Calculated properties

[r2SCAN meta-GGA] In-Ga-Zn oxide (amorphous, 4:2:3 metal atomic ratio), Zn atom (bonded to 4 O; 3.16 Å from the defect) at an O vacancy (charge 0; the missing O was bonded to 3 In; nearest metals In at 1.6 Å, In at 2.0 Å, In at 2.2 Å, Ga at 3.0 Å and Zn at 3.2 Å) (remark: such values missed their lab check; a learned potential made the glass): C_Q(⁶⁷Zn) = 24.2 MHz, electric-field-gradient (EFG) asymmetry η = 0.23
[r²SCAN+rVV10] a 6-atom Pd cluster on Ta(110), lowest form found, unreacted with the surface (remark: this method missed its lab check): cluster binding energy per atom vs. separated adatoms on the surface (positive = bound) = 0.00 eV, dissociation energy for loss of one atom as an isolated adatom = -0.26 eV, cluster binding energy per atom with respect to atoms in vacuum (> 0 if bound) = 5.46 eV, E_4 + E_2 − EN (adsorbed clusters, N the total number of atoms) = -0.19 eV, E_3 + E_3 − EN (adsorbed clusters, N the total number of atoms) = -0.17 eV
[LAK on r²SCAN geometries] amorphous In2O3, O atom (bonded to 4 In; 3.37 Å from the defect) at an O vacancy holding one H (charge +1; as H on metal; the missing O was bonded to 4 In; nearest metals In at 2.2 Å, In at 2.2 Å, In at 2.4 Å, In at 2.6 Å and In at 3.6 Å) (remark: such values missed their lab check; a learned potential made the glass; includes a lasting rearrangement of the glass): oxygen-17 quadrupolar coupling C_Q = -1.75 MHz
[r²SCAN+rVV10] polar orthorhombic (Pca21) ZrO2 with Ba on 3.12% of the cation sites and compensating vacancies on 1.56% of the O sites, (111) film, +2% epitaxial strain, one Zr31BaO63 SQS supercell (remark: not checked against measurements): calculated electronic band gap (counting any defect levels) = 4.2 eV
[r²SCAN-D4//ωB97X-D3(BJ)] gas-phase electron-impact dissociative ionization RuH3 + e⁻ → RuH2⁺ (rearranged) + H + 2e⁻ (remark: not checked against measurements): minimum energy thermochemically required for the reaction at 0 K = 10.31 eV
[HSE06 on r²SCAN geometries] amorphous InGaZnO4 (cooled at 3 K/ps), O atom (bonded to 4 In; 3.81 Å from the defect) at an O vacancy (charge 0; the missing O was bonded to 1 In, 1 Ga and 2 Zn; nearest metals Ga at 1.6 Å, Zn at 1.9 Å, Zn at 2.5 Å, In at 2.5 Å and Ga at 3.5 Å) (remark: such values missed their lab check; a learned potential made the glass): oxygen-17 quadrupolar coupling C_Q = 2.10 MHz
[PBE0-D3(BJ)] gas-phase reaction AsH2(tBu) + NH3 → AsH2(NH2) + isobutane: imaginary frequency of the transition state (absolute value) = 641 1/cm, TS N-H bond distance (cleaving bond) = 1.102 Å, TS As-C bond distance (cleaving bond) = 2.647 Å, C···H separation in the TS structure for the nascent bond = 1.731 Å, As···N separation in the TS structure for the nascent bond = 2.020 Å
[r2SCAN meta-GGA] Ti2N (P42/mnm), Al migration by the interstitial mechanism (remark: not checked against measurements): diffusion barrier along [001] = 0.08 eV, 3D migration barrier = 2.27 eV, highest saddle-point energy along the Al diffusion path relative to bulk Al = 4.86 eV
[HSE06 (relaxed in HSE06)] an O vacancy holding one H in amorphous In-Ga oxide (In:Ga = 2:1), mean over sites (remark: a learned potential made the glass; not checked against measurements; the RPA puts such levels lower in energy; leaves out sites that trap nothing, so probably too deep for the whole film; some of its traps are shallow in r2SCAN, and may ionise in a larger cell): transition level ε(+1/-1) measured down from the CBM = -1.01 eV, position of the +1/-1 charge-state transition below the conduction band bottom, once each charge state has taken any downhill hop = -1.13 eV
[HSE06 hybrid DFT] diamond-cubic germanium, substitutional Co atom, lowest formation energy configuration for each q: P_min (q = 0), lowest principal value of the elastic dipole tensor Pij (P > 0 for expansion) = -3.4 eV, intermediate eigenvalue of the elastic dipole tensor in charge state 0 (positive for lattice expansion) = -3.4 eV, highest principal component of the elastic dipole tensor, P_max (charge state 0, positive for expansion of the host) = 4.0 eV
[DFT-LDA] monoclinic (P21/c) ZrO2 with Cd on 6.25% of the cation sites and compensating vacancies on 3.12% of the O sites, stress-free, one quasi-random Zr30Cd2O62 cell (remark: not checked against measurements): min(apc, bpc, cpc) = 5.109 Å, median of the three pseudocubic lattice parameters = 5.158 Å, maximum pseudocubic lattice parameter = 5.272 Å
[r²SCAN+rVV10] unsupported (001) nanosheet comprising 6 cationic layers of antipolar Pbca-Hf0.5Zr0.5O2, uncapped, strained +1.5% along both in-plane axes, Hf and Zr each occupying every other cation plane, face indexed on a 10.0 × 5.2 × 5.1 Å lattice (remark: the same calculation in HSE06 missed its lab check; the k-mesh can miss a band edge): depth of the bulk valence band maximum below the average of the two surface vacuum levels = 8.29 eV